{"compound": "CaMg₃H₈", "space_group": "Immm", "method": "GLLB-SC", "directionally averaged hole effective mass (harmonic mean) [mₑ]": 1.062}
{"compound": "Ga₅AlN₆", "space_group": "P31m", "system": "+2% uniaxial strain along [11-20]", "method": "DFT (PBE)", "directionally averaged hole effective mass (harmonic mean) [mₑ]": 0.499, "strain-induced change in total energy [meV/atom]": 3.973, "uniaxial stress (tension positive) [GPa]": 5.615}
{"compound": "Mg3Se2S", "space_group": "Cmc21", "system": "+1% biaxial strain in the (010) plane", "method": "DFT (PBEsol)", "directionally averaged hole effective mass (harmonic mean) [mₑ]": 0.596, "strain-induced change in total energy [meV/atom]": 0.990, "avg. in-plane stress (+ = tension) [GPa]": 0.658}
{"compound": "In₈Te₃Se₃S₂", "space_group": "Pm", "method": "PBE+D3(BJ)", "remark": "doubtful: the gap is so narrow that the bands may be inverted", "directionally averaged hole effective mass (harmonic mean) [mₑ]": 0.109}
{"compound": "CdSnGe₂O₇", "space_group": "C2", "system": "-0.8% biaxial strain in the (001) plane", "method": "DFT (PBEsol)", "directionally averaged hole effective mass (harmonic mean) [mₑ]": 2.416, "strain-induced change in total energy [meV/atom]": 0.892, "avg. in-plane stress (+ = tension) [GPa]": -1.258}
{"compound": "Rb3Ca2Cl7", "space_group": "I4/mmm", "system": "-2% biaxial strain in the (110) plane", "method": "DFT (PBEsol)", "directionally averaged hole effective mass (harmonic mean) [mₑ]": 2.063, "strain-induced change in total energy [meV/atom]": 3.191, "avg. in-plane stress (+ = tension) [GPa]": -0.761}
{"compound": "PbBr2", "space_group": "P42/mnm", "system": "+1% biaxial strain in the (001) plane", "method": "DFT (PBE)", "directionally averaged hole effective mass (harmonic mean) [mₑ]": 0.829}
{"compound": "natrite (Na₂CO₃)", "system": "+1.5% biaxial strain in the (001) plane, other dimensions held", "method": "r2SCAN meta-GGA", "remark": "doubtful", "directionally averaged hole effective mass (harmonic mean) [mₑ]": 3.209}
{"compound": "Ba2HfZrO6", "space_group": "Fm-3m", "system": "-2% biaxial strain in the (001) plane", "method": "DFT (PBE)", "directionally averaged hole effective mass (harmonic mean) [mₑ]": 1.146}
{"compound": "Cd₃BeS₂Se₂", "space_group": "P3m1", "method": "SCAN", "directionally averaged hole effective mass (harmonic mean) [mₑ]": 0.451}
{"compound": "MgSnO2", "space_group": "P4/nmm", "method": "PBE+D3(BJ)", "directionally averaged hole effective mass (harmonic mean) [mₑ]": 0.711}
{"compound": "BaSrHfZrO6", "space_group": "Pmmm", "method": "DFT (PBEsol)", "remark": "doubtful", "directionally averaged hole effective mass (harmonic mean) [mₑ]": 1.249}
{"compound": "Zn₂InAl₃O₈", "space_group": "R-3m", "system": "at 8 GPa", "method": "r²SCAN+D3(BJ)", "directionally averaged hole effective mass (harmonic mean) [mₑ]": 1.748}
{"compound": "SnWO₅", "space_group": "I4mm", "system": "on the lattice of TiWO5", "method": "DFT (PBEsol)", "remark": "doubtful", "directionally averaged hole effective mass (harmonic mean) [mₑ]": 1.401}
{"compound": "ZnSnO2", "space_group": "P4mm", "method": "PBE+D3(BJ)", "remark": "doubtful", "directionally averaged hole effective mass (harmonic mean) [mₑ]": 1.165}
{"compound": "PbSnI₆", "space_group": "R3", "system": "-0.8% uniaxial strain along [11-20]", "method": "r²SCAN+D3(BJ)", "directionally averaged hole effective mass (harmonic mean) [mₑ]": 1.015, "strain-induced change in total energy [meV/atom]": 0.141, "uniaxial stress (tension positive) [GPa]": -0.121}
{"compound": "NaLaSn2O6", "space_group": "I-42m", "method": "DFT (PBE)", "remark": "doubtful", "directionally averaged hole effective mass (harmonic mean) [mₑ]": 1.561}
{"compound": "MgSn₅O₆", "space_group": "Cm", "system": "+2.4% uniaxial strain along [010], other dimensions held", "method": "r2SCAN meta-GGA", "directionally averaged hole effective mass (harmonic mean) [mₑ]": 0.929, "strain-induced change in total energy [meV/atom]": 5.428, "uniaxial stress (tension positive) [GPa]": 4.352}
{"compound": "K₃NbO₈", "space_group": "I-42m", "system": "on the lattice of Rb3NbO8", "method": "DFT-LDA", "remark": "doubtful", "directionally averaged hole effective mass (harmonic mean) [mₑ]": 4.764}
{"compound": "Sc₂SeTe₂", "system": "two-dimensional structure, -2.4% uniaxial strain in its plane, at right angles to a shortest lattice vector", "method": "DFT (PBE)", "directionally averaged hole effective mass (harmonic mean) [mₑ]": 0.179, "strain-induced change in total energy [meV/atom]": 3.968, "in-plane uniaxial stress (+ tensile, − compressive) [N/m]": -1.693}
{"compound": "KGe₂Br₅", "space_group": "I4/mcm", "system": "on the lattice of KSn2Br5", "method": "r2SCAN meta-GGA", "directionally averaged hole effective mass (harmonic mean) [mₑ]": 2.633}
{"compound": "Zn₂Hg₂S₃Se", "space_group": "Pmm2", "system": "+0.8% uniaxial strain along [100]", "method": "DFT (PBE)", "remark": "doubtful: the gap is so narrow that the bands may be inverted", "directionally averaged hole effective mass (harmonic mean) [mₑ]": 0.104}
{"compound": "HfSn₃Se₆S₂", "system": "two-dimensional structure", "method": "r2SCAN meta-GGA", "directionally averaged hole effective mass (harmonic mean) [mₑ]": 0.520}
{"compound": "Si₂N₂O", "space_group": "Cmc2₁", "system": "+1.5% biaxial strain in the (010) plane", "method": "r2SCAN meta-GGA", "directionally averaged hole effective mass (harmonic mean) [mₑ]": 2.086}